Within HSE06-D3(BJ)//r2SCAN+rVV10, the reaction Al* + CH3COOH(g) → Al(CH3COO)* + H* (on O) at a top Al atom (originally bonded to 3 O) on bare amorphous Al2O3 surface (1.11 nm² slab cell) (remark: not checked against measurements; one patch of a glass that a learned potential made) is found to have an energy of reaction for ligand uptake of -2.79 eV.

The reaction Hf* + Cl* + Hhfac(g) → Hf(hfac)* + HCl(g) at a top Hf atom (originally bonded to 4 O and 3 Cl) on chlorinated monoclinic HfO2(-111), with 9.2 Cl per nm² (1.31 nm² cell) was studied in RPBE//r2SCAN+rVV10 (remark: not checked against measurements; includes the strain of a crowded layer; may include a rearrangement of the surface), where its energy of reaction for ligand uptake equals -1.63 eV.

The reaction Ga* + F* + HCl(g) → GaCl* + HF(g) at a top Ga atom (originally bonded to 3 F and 2 O) on (010) surface of fluorinated β-Ga2O3, 11.6 F atoms/nm² (1.37 nm² slab cell) was studied in ωB97M-V//r2SCAN+rVV10 (remark: not checked against measurements; the surface is metastable, as it has a lower form), where its energy of reaction for ligand uptake equals -0.39 eV.

Within HSE06-D3(BJ)//r2SCAN+rVV10, the reaction AlI* + F* + HI(g) → AlI2* + HF(g) at the added Al atom (originally bonded to 5 F) on α-AlF3 (01-12) surface with one additional AlF3 unit on it (1.92 nm² slab cell) (remark: not checked against measurements; a state may be metastable) is found to have an energy of reaction for ligand uptake of 0.40 eV.